Calculated properties

amorphous Si62Na31Ca7 oxide | DFT (r2SCAN) (remark: a learned potential made the glass) | static dielectric constant 5.69
glassy (HfO2)0.63(Ta2O5)0.185(Y2O3)0.11(La2O3)0.075 | DFT (r2SCAN) (remark: a learned potential made the glass) | static dielectric constant 19.7
glassy (TiO2)0.83(La2O3)0.105(Bi2O3)0.064 | DFT (r2SCAN) (remark: a learned potential made the glass) | static dielectric constant 30.1
glassy (SiO2)0.739(B2O3)0.087(ZrO2)0.174 | DFT (r2SCAN) (remark: a learned potential made the glass) | static dielectric constant 4.98
HfTaYOx glass (Hf:Ta:Y = 71:15:14) | DFT (r2SCAN) (remark: a learned potential made the glass) | static dielectric constant 18.8
glassy La0.55Si0.45O1.212N0.342 | DFT (r2SCAN) (remark: a learned potential made the glass) | static dielectric constant 17.1
glassy Al0.37La0.33Hf0.3O0.708N0.628 | DFT (r2SCAN) (remark: a learned potential made the glass) | static dielectric constant 19.6
glassy (SiO2)0.64(BaO)0.36 | DFT (r2SCAN) (remark: a learned potential made the glass) | static dielectric constant 8.39
glassy (In2O3)0.27(SnO2)0.34(Al2O3)0.149(ZrO2)0.241 | DFT (r2SCAN) (remark: a learned potential made the glass) | static dielectric constant 15.6
glassy (Ta2O5)0.538(HfO2)0.462 | DFT (r2SCAN) (remark: a learned potential made the glass) | static dielectric constant 17.9
amorphous In71Sn15W14 oxide | DFT (r2SCAN) (remark: a learned potential made the glass) | static dielectric constant 16.4
glassy (HfO2)0.865(Ta2O5)0.081(ZrO2)0.054 | DFT (r2SCAN) (remark: a learned potential made the glass) | static dielectric constant 19.1
glassy Hf0.87Al0.13O1.267N0.445 | DFT (r2SCAN) (remark: a learned potential made the glass) | static dielectric constant 22.2
glassy (Ga2O3)0.285(SnO2)0.556(ZnO)0.119(Al2O3)0.04 | DFT (r2SCAN) (remark: a learned potential made the glass) | static dielectric constant 13.4
glassy (In2O3)0.518(Ga2O3)0.3(SiO2)0.182 | DFT (r2SCAN) (remark: a learned potential made the glass) | static dielectric constant 13.1
glassy Te50Ge30Sb20 | DFT (r2SCAN) (remark: a learned potential made the glass) | static dielectric constant 40.2
glassy Hf0.38Al0.37Y0.25O0.676N0.676 | DFT (r2SCAN) (remark: a learned potential made the glass) | static dielectric constant 17.8
glassy (Al2O3)0.527(BaO)0.26(HfO2)0.214 | DFT (r2SCAN) (remark: a learned potential made the glass) | static dielectric constant 10.3
glassy (TiO2)0.575(SiO2)0.276(La2O3)0.075(Nb2O5)0.075 | DFT (r2SCAN) (remark: a learned potential made the glass) | static dielectric constant 19.1
amorphous Zn66Sn34 oxide | DFT (r2SCAN) (remark: a learned potential made the glass) | static dielectric constant 14.2
glassy (GeO2)0.59(ZrO2)0.22(HfO2)0.19 | DFT (r2SCAN) (remark: a learned potential made the glass) | static dielectric constant 12.5
glassy (SiO2)0.81(Y2O3)0.19 | DFT (r2SCAN) (remark: a learned potential made the glass) | static dielectric constant 8.06
glassy (HfO2)0.743(Ta2O5)0.143(ZrO2)0.114 | DFT (r2SCAN) (remark: a learned potential made the glass) | static dielectric constant 20.1
glassy (SiO2)0.667(B2O3)0.167(Li2O)0.167 | DFT (r2SCAN) (remark: a learned potential made the glass) | static dielectric constant 5.07